Cr at the (11-21)[1-100] symmetric tilt grain boundary in hcp Ru, substituting for Ru on the boundary plane, one solute atom per 0.84 nm² / r²SCAN (remark: this method missed its lab check) / segregation energy ΔE_seg from a bulk Ru substitutional site (negative if bound): -0.20 eV